We ran DFT (PBEsol) on rock-salt zinc oxide (-1.5% uniaxial strain along [111]) and found that its static k value is 24.7. In experiments on unstrained ZnO (P63mc), the static permittivity is 8.8 (298 K). We ran DFT (PBEsol) on Ba3 Y1 [Fm-3m, No. 225] and found that its atomic volume is 47.5 Å³/atom. We ran DFT-LDA on Au1 Ga1 Te2 [I-42d, No. 122] (+3.6% uniaxial strain along [110], other dimensions held) and found that its strain energy is 10.65 meV per atom and its uniaxial tensile stress (negative in compression) is 3.285 GPa. When Hf1 N3 Nb1 Zr1 [P3m1, No. 156] is calculated with DFT-LDA, the average DOS within approximately ±0.2 eV of the Fermi level is 0.336 states/eV per atom. When Cd1 Cs2 K2 P2 [R-3m, No. 166] is calculated with hybrid DFT (HSE06), the calculated band gap E_g is 1.36 eV. We ran hybrid DFT (HSE06) on cubic calcium metagermanate perovskite and found that its calculated band gap E_g is 2.81 eV. When Al6 Ca1 Zn1 [P4/mmm, No. 123] is calculated with vdW-DF-cx, the formation energy from the elements is -0.10 eV per atom. We ran PET-MAD-S 1.6+D3(BJ) (machine-learned potential) on Sr4SeSBr4 [C2/m] and found that its formation energy from the elements is -2.55 eV per atom. We ran DFT (PBEsol) on GaAl2B2P5 [R3m] and found that its lowest zone-center optical phonon frequency (negative if imaginary) is 68.61 cm-1. When MgSiO3 (magnesium metasilicate) [C2/m, No. 12] (+2.4% biaxial strain in the (001) plane, other dimensions held) is calculated with hybrid DFT (HSE06), the calculated minimum direct band gap is 6.419 eV. When unstrained MgSiO3 (enstatite, Pbca) is measured, the band gap is 8.8 eV (300 K, normal-incidence specular reflectance). When Al3 As1 Ga1 P3 [P3m1, No. 156] is calculated with MACE-MPA-0 (machine-learned potential), the lowest zone-center optical phonon frequency (negative if imaginary) is 68.28 cm-1. When Ag1 Ba2 Li1 P2 [P-6m2, No. 187] is calculated with revM06, the calculated minimum direct band gap is 2.523 eV. When L12 NbRu3 (-2.4% biaxial strain in the (111) plane) is calculated with DFT (r2SCAN) (remark: without LO-TO splitting), the highest-frequency Γ mode without LO–TO splitting is 235 cm-1. We ran DFT (PBEsol) on Pt2 Rh2 Ti1 V3 [Fmmm, No. 69] and found that its average DOS within approximately ±0.4 eV of the Fermi level is 0.979 states/eV per atom, its G_VRH is 116.2 GPa, its polycrystalline Young's modulus (Hill) is 302.1 GPa, its frequency of the highest optical mode at Γ in the computed cell is 306.6 cm-1, its mixing energy relative to V2RhPt and Ti2RhPt in the P4/mmm structure is 15.38 meV per atom and its Poisson's ratio (Hill) is 0.299. We ran r2SCAN+D3(BJ) on Se (selenium) [Cmcm, No. 63] and found that its density is 4.498 g/cm³, its mean nearest-neighbour distance is 2.160 Å, its cell length a is 10.03 Å, its b-axis lattice constant is 5.556 Å, its c is 4.187 Å and its average distance from the Se site to the atoms in its nearest-neighbour shell is 2.160 Å. Measurements on Se (grey, P3121) find a density of 4810 kg/m³. When Zn4SeS2Te [I-4] is calculated with DFT-LDA, the average electron effective mass is 0.11 m₀. When Al4 As4 Bi1 In1 [R3m, No. 160] is calculated with HLE17 (remark: doubtful: the gap is so narrow that the bands may be crossed or inverted), the calculated minimum direct band gap is 0.054 eV. We ran DFT (PBEsol) on As4 Cd1 Ga4 Se1 [R3m, No. 160] and found that its lowest zone-center optical phonon frequency (negative if imaginary) is 33.38 cm-1. When CuIn3Sb2Te2 [P-4m2] is calculated with HISS, the calculated band gap E_g is 0.90 eV. When Co4 Ni1 [Immm, No. 71] is calculated with GAM, the atomic volume is 11.1 Å³/atom. When Ag1 Cu1 Ni1 Ta1 [I-4m2, No. 119] is calculated with DFT (r2SCAN), the ρλ perpendicular to the c-axis is 13.12 10⁻¹⁶ Ω m² and the ρλ along the c-axis is 17.56 10⁻¹⁶ Ω m². When ordered Sc0.5In0.5N [C2/m, No. 12] (-1.2% uniaxial strain along [001]) is calculated with DFT (PBEsol), the atomic volume is 11.8 Å³/atom. We ran PBEsol+U on Ca1 La1 O6 Ta1 Zn1 [Cm, No. 8] (remark: doubtful) and found that its direction-averaged hole mass m_h (harmonic mean) is 0.878 m₀. We ran HLE17 on Cl4 F4 K1 Rb3 [Amm2, No. 38] (+1.8% shear strain between [001] and [100]) and found that its calculated minimum direct band gap is 3.585 eV.